Calculations on the band of the free N-H stretch of hydrogen-bonded NH2 bonded to Al (one mode per cell) at the reacting site before the step N-H* + N-Hf(NH2)3* → (N)2Hf(NH2)2* + NH3 (earlier: HfCl4 binds at N-H and loses Cl as HCl, then NH3 replaces the grafted group's Cl with NH2, releasing HCl (three times)) on AlN(10-10), with one NH2 on each top Al and one H on each top N (0.9 nm² cell) with PBEsol (remark: another conformer than in r2SCAN+rVV10) yield a harmonic frequency of 3491 cm⁻¹. With r2SCAN, we obtain for vacancy-assisted magnesium migration in MoSi₂ [I4/mmm] (on Si's site, paired with a vacancy of Si) (remark: not checked against measurements; may not be converged with the cell's size) an impurity–vacancy binding energy (positive if attractive) of -0.25 eV. Calculations on the band of the Hf-O stretch of OH bonded to Hf (one mode per cell) at the reacting site before the step O-H* + TiCl4 → O-TiCl3* + HCl on HfO₂(-111) (monoclinic, hydroxylated, terminal OH 2.3/nm², bridging OH 2.3/nm²) (1.3 nm² cell) with r2SCAN+rVV10 yield an average length of the bonds undergoing the stretching vibration of 2.037 angstrom and a bond-parallel Cartesian force constant k∥ between the two bonded atoms of 12.6 eV/Å². With HSE06 on r2SCAN geometries, we obtain for a Zn atom (bonded to 4 O; 2.31 Å from the defect) at an O vacancy (charge 0; the missing O was bonded to 1 Ga and 3 Zn; nearest metals Zn at 1.6 Å, Zn at 1.7 Å, Ga at 1.8 Å, Zn at 2.3 Å and Zn at 3.5 Å) in amorphous GaZnO_x (Ga/Zn = 1/2) (remark: such values missed their lab check; a learned potential made the glass) a ⁶⁷Zn quadrupolar coupling constant C_Q of 29.2 MHz. With r2SCAN, we obtain for a chlorine–strontium defect pair (Cl(O)–Sr(Zr)) in monoclinic ZrO₂ (charge +4, at a 3-fold site of O, C1 symmetry, atom: the defect's Cl, with 2 O, 3 Zr and 1 Sr as neighbours) an on-site force constant along the stiffest axis (all other atoms fixed) of 29.8 eV/Å², a self-force constant along the middle principal axis with the rest of the lattice frozen of 20.4 eV/Å² and a minimum principal value of the onsite force-constant tensor Φii (all other atoms clamped) of 17.5 eV/Å². With PBEsol at r2SCAN's lattice, we obtain for a beryllium–sulfur defect pair (Be(Ga)–S(O)) in beta-Ga₂O₃ [C2/m] (charge +1, at a 4-fold site of Ga and a 3-fold site of O, C1 symmetry) an average distance between the defect Be atom and 3 neighboring O atoms of 1.624 angstrom and a S–O bond length at the defect of 1.714 angstrom. Calculations on the reaction Ni(EtCp)2* → Ni(EtCp)* + (EtCp)* on Ni/Si-terminated NiSi(111) precovered with 2.6 H per nm² (1.54 nm² cell) with rev-vdW-DF2 (remark: DFT didn't follow the whole path) yield a breaking Ni-C bond distance at the TS of 2.92 angstrom, a ν‡ (magnitude of the imaginary frequency, fixed slab) of 72 cm⁻¹, a Q_ads^TS (Bader, net) of -1.51 e and a ZPE(TS) − ZPE(reactant state) of -0.09 eV. Calculations on solute Au atoms in PtAl₂ [Fm-3m] (rich limits set by the pure elements or spontaneous vacancies, ignoring other compounds) with r2SCAN (remark: this method missed its lab check; this route is in doubt) yield an equilibrium activation energy Q for diffusion via Al vacancies in the Pt-rich limit, measured from its lowest-energy site of 1.88 eV and an equilibrium activation energy Q for diffusion via Al vacancies in the Al-rich limit, measured from its lowest-energy site of 6.30 eV. With r2SCAN+rVV10, we obtain for the etch step *RuF3 + *F → RuF4(g) (the Ru is an adatom, and takes F from the terrace) on RuAl(110) bearing 1.0 F per nm² on the terrace (1.00 nm² cell) (remark: r2SCAN+rVV10's magnetism here may be an artefact) a TS Bader partial charge on the reacting Al atom of 1.82 e and a TS Bader partial charge on the reacting F atom of -0.68 e. Calculations on a short-circuited TiN(111)/ZnO(0001)/TiN(111) capacitor with a wurtzite film and N-terminated electrodes (8 cation planes thick, rock-salt TiN strained to fit the film, single domain, planes counted from the interface that the polarization points away from) with r2SCAN+rVV10 (remark: not checked against measurements; an electrode reconstructed; an interface reacted) yield a cation ⟨q_Bader⟩ in cation layer 1 of 1.26 e, a cation ⟨q_Bader⟩ in cation layer 2 of 1.26 e, a cation ⟨q_Bader⟩ in cation layer 3 of 1.27 e, a cation ⟨q_Bader⟩ in cation layer 4 of 1.27 e, a cation ⟨q_Bader⟩ in cation layer 5 of 1.27 e and a cation ⟨q_Bader⟩ in cation layer 6 of 1.27 e. Calculations on the aqueous cleavage of the Si-N bond of SiF3-NHSi(CH3)3 (a cluster model of SiCN) by acid hydrolysis with H3O⁺ (3 further explicit waters, etchant at 1 mol/L, an alternative to the lowest path found, associative path) with r2SCAN-D4/SMD//B3LYP-D4 (remark: this method missed its lab check; probably too high, as the hydronium must stay beside the bond; ωB97M-V's Si-N barriers are far below those from measured etch rates) yield a ΔG‡ at 25 °C (maximum rise in G from the reactants or any prior minimum) of 55.4 kJ/mol. With harmonic transition-state theory on optB88-vdW//rev-vdW-DF2, we obtain for Ir(CH₂CHCH₂)(CO)₃* dissociation into Ir(CH₂CHCH₂)(CO)₂* and CO* on Ir(211) with 2.2 preadsorbed CH₂CHCH₂ per nm² (1.82 nm² cell) (remark: the same calculation in rev-vdW-DF2 missed its lab check on clean surfaces' barriers; may be too fast, as any rise to the separated fragments isn't counted) a log10 of the unblocked reaction probability per gas-surface encounter at 300 °C (no blocking by the layer) of 0.0. Calculations on the gas-phase ligand exchange Ti(N(CH3)2)3Cp + Zn(C2H5)2 → Ti(N(CH3)2)2(C2H5)Cp + Zn(N(CH3)2)(C2H5) with ωB97X-D3(BJ) yield an entropy change of the reaction at 298 K and 1 bar of 5.0 J/(mol K) and a ZPE correction to ΔH_rxn of -0.6 kJ/mol. Calculations on C on Ge's site next to S on Ge's site in diamond-cubic Ge [Fd-3m] (at the measured lattice, charge +1, C3v symmetry, atom: the defect's C, with 3 Ge as neighbours) with r2SCAN yield an on-site force constant along the stiffest axis (all other atoms fixed) of 15.8 eV/Å², a self-force constant along the middle principal axis with the rest of the lattice frozen of 15.8 eV/Å² and a minimum principal value of the onsite force-constant tensor Φii (all other atoms clamped) of 4.27 eV/Å². Calculations on an O vacancy with added N near the interface of amorphous Al₂O₃ on ZnO(11-20) (0.5 Å into the ZnO from interface 1) with TASK (remark: one site in one model; includes a wider rearrangement of the stack; the same calculation in HSE06 missed its lab check) yield a (+3/-1) charge transition level above the VBM of ZnO of 0.27 eV. Calculations on a single W-for-Ta substitution 0.9 Å deep in the N-terminated ε-TaN(10-11) slab with rev-vdW-DF2 yield a height of W relative to the top atomic plane of the clean surface of -0.95 angstrom, a W off-centering distance of 0.07 angstrom, a closest tungsten–nitrogen contact distance of 1.94 angstrom, a closest tungsten–tantalum contact distance of 2.76 angstrom, a Bader net atomic charge Q(W) of 1.08 e and a maximum host-atom displacement Δr_max of 0.08 angstrom. With PW6B95-D3(BJ)//ωB97X-D3(BJ), we obtain for the reactant complex of the gas-phase oxidative addition Pt(CH3)2(CO) + Cl2 → Pt(CH3)2Cl2(CO) (singlet) (remark: not checked against measurements) a H_rel (298 K, separated reactants as zero) of -39.9 kJ/mol. With r2SCAN+rVV10, we obtain for a 2-atom Fe cluster on bare β-Si3N4(0001) (lowest form found, unreacted with the surface) (remark: this method missed its lab check; the surface is metastable, as it has a lower form) an island binding energy per atom with respect to well-separated adatoms (> 0 if bound) of -0.28 eV, an energy to remove one atom from the cluster as an isolated adatom of -0.56 eV, an E_form per atom (vs. bulk metal) of 0.33 eV and an Eb = (E_slab + n E_atom − E_cluster/slab)/n of 4.55 eV. Calculations on Hf₀.₂₅Zr₀.₇₅O₂:Sc (Pca2₁, 12.5% cation-site substitution, 3.12% of O sites vacant for charge balance) (stress-free, one quasi-random Zr21Hf7Sc4O62 cell, uniform polarization reversal with the polar and spacer layers swapping roles) with r2SCAN+rVV10 yield an average anion displacement relative to the cations of 0.438 angstrom and an average dynamical charge per anion along the switching path of -1.97 e. With r2SCAN, we obtain for the Σ5 (310)[001] symmetric tilt CSL boundary in L1₂ Al₃Sc with Sc substituted by Zn (substituting for Sc 1.0 Å from the boundary plane, one solute atom per 1.06 nm²) (remark: not checked against measurements) a ΔE_seg from a substitutional site in bulk Al₃Sc (negative = attractive) of -1.03 eV. With ωB97M-V/SMD//B3LYP-D4, we obtain for hydrolysis of the Si–O bond in SiF₃-OGa(OH)₂(H₂O) (gallium silicate cluster model) by water in aqueous solution (3 further explicit waters, in pure water, associative path) (remark: this method missed its lab check; includes the metal's uptake of water; the metal may hold too few waters; forms with a further bridge, which can be much lower, were left out) an electronic energy of the entrance-channel complex relative to the separated-reactant asymptote of -71.0 kJ/mol, a ΔE_elec of TS1 (Si–O formation, H transfer) vs. separated reactants of -48.1 kJ/mol, an electronic energy of the first intermediate (adduct) relative to the separated reactants of -86.4 kJ/mol, an electronic energy of the second transition state (hydrogen transfer) with respect to the isolated reactants of -46.6 kJ/mol, an electronic energy of the adduct intermediate IM2 with respect to the separated reactants of -70.0 kJ/mol and a third-step (Si–O bond scission) transition-state electronic energy relative to the reactants at infinite separation of -33.0 kJ/mol. With PBEsol on HSE06 geometries, we obtain for a tin-vacancy complex (Sn(C)–Vac(C)) in C [Fd-3m] (charge -1, spin 1/2, about C2h symmetry, nucleus: C with 4 C at 1.52 to 1.56 Å, 1.52 Å from the atom with the most spin, mean of 4 alike) (remark: not a gapped ground state in this method) an A_iso(¹³C) of -4.29 MHz, a dipolar ¹³C hyperfine coupling constant T (A∥ = a_iso + 2T) of 0.95 MHz and a net spin within the atom's Voronoi cell of 0.005 electrons. Calculations on an unsupported 6-cation-layer ZrO₂ (-111) slab cleaved from the monoclinic P21/c phase (2×1 cell, bare, doped with 2 Al for Zr and 1 O vacancy per 89 Å² cell, dopants in the middle layers) with one-shot HSE06 on r2SCAN+rVV10 orbitals and geometries (remark: not checked against measurements) yield an Al incorporation energy with corundum as the source and monoclinic ZrO₂ as the sink of 1.550 eV per Al. Calculations on an O atom (bonded to 2 In, 1 Ga and 1 Zn; 2.66 Å from the defect) at an O vacancy holding two H (charge 0; as two H on metals; the missing O was bonded to 2 In and 2 Zn; nearest metals In at 2.2 Å, In at 2.2 Å, Zn at 2.4 Å, Zn at 3.1 Å and Zn at 3.1 Å) in non-crystalline In–Ga–Zn oxide with [In]:[Ga]:[Zn] = 2:1:3 with r2SCAN (remark: not checked against measurements; a learned potential made the glass; with the core hole its sign may differ) yield an initial-state O 1s core-level binding energy shift relative to the O average in the defect-free film of 0.02 eV and an O 1s binding energy shift in the initial-state approximation, relative to the same atom without the defect of -0.06 eV.